First-principles data

1. one Sb adatom at the triangular-microfaceted B step of the Ti(0001) surface: r2SCAN+rVV10 energy change for attachment to the step from the lower terrace, relative to the terrace site -0.727 eV
2. a single W adatom at a B step (with a triangular microfacet) of Ru(0001): DFT (PBEsol) (remark: the adatom is metastable, as it's lower once it enters or rearranges the surface) energy change for attachment to the step from the lower terrace, relative to the terrace site -0.841 eV
3. a single Cr adatom at an A step (with a square microfacet) of Cu(111): RPBE energy change for attachment to the step from the lower terrace, relative to the terrace site -0.514 eV
4. isolated Al adatom at an Cu-alloyed B-type step edge on Al(111) (Cu in alternate edge sites): RPBE (remark: the added element's arrangement is assumed) energy change for attachment to the step from the lower terrace, relative to the terrace site -0.563 eV
5. single Zr adatom at an A step (with a square microfacet) of Ir(111): r2SCAN+rVV10 energy change for attachment to the step from the lower terrace, relative to the terrace site -1.448 eV
6. a single Pt adatom at a close-packed step of Au(100): RPBE (remark: the adatom is metastable, as it's lower once it enters or rearranges the surface) energy change for attachment to the step from the lower terrace, relative to the terrace site -0.133 eV
7. a single Ni adatom at a B step (with a triangular microfacet) of Rh(111): DFT (PBEsol) energy change for attachment to the step from the lower terrace, relative to the terrace site -0.835 eV
8. one Mo adatom at the triangular-microfaceted B step of the Re(0001) surface: r2SCAN+rVV10 energy change for attachment to the step from the lower terrace, relative to the terrace site -0.815 eV